hexagonal AlNbTiC (space group P-6m2) was studied in PET-MAD-S 1.6 (machine-learned potential), where its energy relative to the P-3m1 ordering with 0% unlike pairs equals -28.28 meV per atom. Within rSCAN, hexagonal CrWTaC (space group P-6m2) (remark: doubtful: it includes the strain energy of another functional's geometry) is found to have an energy relative to the P-3m1 ordering with 0% unlike pairs of -1.202 meV per atom.